At the HSEsol level, La on Al's site in α-Al2O3 in R-3c (in its lowest form at each charge) (remark: the supercell may bias an open shell's anisotropy; not checked against measurements) shows a lowest principal value of the elastic dipole (positive if it expands the crystal) (charge +2, Fermi level at the valence band top) of 25.6 eV, a middle principal value of the elastic dipole (positive if it expands the crystal) (charge +2, Fermi level at the valence band top) of 31.1 eV and a highest principal value of the elastic dipole (positive if it expands the crystal) (charge +2, Fermi level at the valence band top) of 38.4 eV.
According to DD-r²SCAN, a substitutional O atom in cubic C (carbon) in Fd-3m, no. 227 (total magnetization (μB): 1 for q = -1, 0 for q = -2) (remark: such barriers missed their lab check, and real ones can be far lower) has a classical capture barrier from the configuration-coordinate curves (electron capture at charge -1) of 0.00 eV and a Marcus capture barrier (electron capture at charge -1) of 0.00 eV.
According to rev-vdW-DF2, CH3 adsorbed on the mixed aluminum/cobalt-terminated (110) face of CoAl already covered with 6.6 CO species per square nanometer (0.91 nm² surface supercell) has a net Bader charge on the adsorbate of -0.56 e, a work function change on adsorption of -0.25 eV and a highest harmonic wavenumber of the adsorbate of 2891 cm-1.
At the ωB97M-V/SMD//B3LYP-D4 with no outer waters level, the aqueous conversion of [Pb(H3SiO4)2(H2O)2] (distorted seesaw, singlet, ligand bound by 2 O, protonated at O ×6) to [Pb(H3SiO4)(H4SiO4)(OH)(H2O)] (seesaw, singlet, ligand bound by 1 O and 1 OH, protonated at O ×6 and coordinated O) (balanced by liquid water; ligand, in any protonation state: silicate) (remark: not checked against measurements) shows a standard Gibbs energy change at 25 °C of 8.8 kJ/mol.